{"compound": "CrFePt6", "space_group": "P4/mmm", "system": "+1.6% biaxial strain in the (110) plane", "method": "PBEsol+DMFT", "largest lasting moment of a d shell in the paramagnet [μB]": 3.689, "largest instantaneous moment of a d shell [μB]": 3.896}
{"compound": "Ba6SbP5", "space_group": "P31m", "method": "GAM", "volume [Å³ per atom]": 36.1}
{"compound": "AlNiPd6", "space_group": "P4/mmm", "method": "PBEsol", "volume [Å³ per atom]": 13.9}
{"compound": "chalcopyrite zinc silicon phosphide", "space_group": "I-42d", "system": "-2.4% biaxial strain in the (110) plane, other dimensions held", "method": "revPBE0", "computed band gap [eV]": 2.46, "measured": "unstrained ZnSiP2 (I-42d): band gap = 2.13 eV (77 K, pseudodirect or indirect, weak, E perpendicular to c, possibly defect-related, absorption)"}
{"compound": "VCrRbCl6", "space_group": "P-31c", "system": "+1% biaxial strain in the (0001) plane", "method": "PBEsol+DMFT", "largest lasting moment of a d shell in the paramagnet [μB]": 3.004, "largest instantaneous moment of a d shell [μB]": 3.125}
{"compound": "Ga6PAs5", "space_group": "C2", "method": "AM05", "remark": "doubtful: it includes the strain energy of another functional's geometry", "energy of formation [eV per atom]": -0.34}
{"compound": "LiZnIn2", "space_group": "R-3m", "method": "r2SCAN", "remark": "doubtful", "mean Fermi velocity [10⁵ m/s]": 9.193}
{"compound": "CdHg2O3", "space_group": "Cmc2_1", "method": "rMS-RPBEl", "computed band gap [eV]": 0.00}
{"compound": "PuPd2Si2", "space_group": "I4/mmm", "method": "LDA", "volume [Å³ per atom]": 16.2}
{"compound": "CsMgP", "space_group": "P4/nmm", "method": "HSE06", "bulk modulus [GPa]": 18}
{"compound": "Al4IrNiCo2", "space_group": "Pmm2", "method": "optB88-vdW", "remark": "doubtful: it includes the strain energy of another functional's geometry", "energy of formation [eV per atom]": -0.69}
{"compound": "H4GeNBr3", "space_group": "R3", "method": "rev-vdW-DF2", "remark": "doubtful: it relaxed to a cell whose proportions differ from the given one's by over 8%; without LO-TO splitting", "top optical phonon [cm⁻¹]": 3242}
{"compound": "WMo2CrC4", "space_group": "Amm2", "method": "r2SCAN", "lattice constant a [Å]": 2.880, "lattice constant b [Å]": 5.558, "lattice constant c [Å]": 9.923, "density [g/cm³]": 9.950, "mean distance to the nearest neighbour [Å]": 2.136}
{"compound": "VBiCl6", "space_group": "R-3", "method": "r2SCAN", "energy of formation [eV per atom]": -1.32}
{"compound": "Fe2Sr2CP2", "space_group": "C2/m", "method": "optB88-vdW", "density of states within about 0.2 eV of the Fermi level [states/eV per atom]": 0.573}
{"compound": "GaFe2U2", "space_group": "P4/mbm", "method": "PET-OMat-S (machine-learned potential)", "shear modulus (Hill average) [GPa]": 45.03, "Young's modulus (Hill average) [GPa]": 122.3, "elastic constant C11 [GPa]": 177.4, "elastic constant C12 [GPa]": 133.7, "elastic constant C13 [GPa]": 115.1, "elastic constant C33 [GPa]": 204.8}
{"compound": "V12PbAs3", "space_group": "Fm-3", "method": "PET-MAD-S 1.6 (machine-learned potential)", "shear modulus (Hill average) [GPa]": 101.0, "Young's modulus (Hill average) [GPa]": 256.6, "elastic constant C11 [GPa]": 361.0, "elastic constant C12 [GPa]": 99.76, "elastic constant C44 [GPa]": 84.90, "Poisson's ratio (Hill average)": 0.271}
{"compound": "Ni4Ti3Ge2Si2", "space_group": "Immm", "system": "-1% biaxial strain in the (001) plane", "method": "PBEsol", "density of states within about 0.4 eV of the Fermi level [states/eV per atom]": 0.560, "energy relative to the unstrained cell [meV/atom]": 3.697, "mean in-plane stress, positive in tension [GPa]": -3.896}
{"compound": "MnIr2Zn", "space_group": "R-3m", "method": "r2SCAN", "computed band gap [eV]": 0.00}
{"compound": "CoCu4In", "space_group": "F-43m", "system": "+1.6% biaxial strain in the (001) plane", "method": "r²SCAN+rVV10", "remark": "doubtful: the average over energy may be far from the value at the Fermi level itself, and can even change the other way", "density of states within about 0.2 eV of the Fermi level [states/eV per atom]": 0.828}
{"compound": "PtZr2S6", "space_group": "P-31m", "system": "+2% biaxial strain in the (0001) plane", "method": "LDA", "energy relative to the unstrained cell [meV/atom]": 6.028, "mean in-plane stress, positive in tension [GPa]": 2.376, "median energy of the optical transitions [eV]": 3.052}
{"compound": "KLaZrSnO6", "space_group": "I-4", "system": "+1% biaxial strain in the (110) plane", "method": "CHGNet 0.3.0 (machine-learned potential)", "volume [Å³ per atom]": 14.2}
{"compound": "Fe2CuSe4", "space_group": "C2/m", "method": "HSE06", "remark": "doubtful: the cell isn't fully relaxed", "computed band gap [eV]": 0.00}
{"compound": "NaLi2Ba3SbBi2", "space_group": "Cm", "method": "vdW-DF", "remark": "doubtful: it includes the strain energy of another functional's geometry", "energy relative to the Amm2 order [meV/atom]": 2.042}